compound, symmetry, case, theory, zero phonon line (electron capture at charge +2) [eV], relaxation energy (electron capture at charge +2) [eV], mean phonon energy (electron capture at charge +2) [meV], lower bound on the Huang Rhys factor (electron capture at charge +2), classical barrier to nonradiative capture (electron capture at charge +2) [eV], emission peak if radiative (electron capture at charge +2) [eV]
Ag2MgSiSe3S, "Cm, no. 8", sulfur monovacancy, r2SCAN with HSE06 band edges, 1.08, 0.53, 25, 20.9, 0.14, 0.55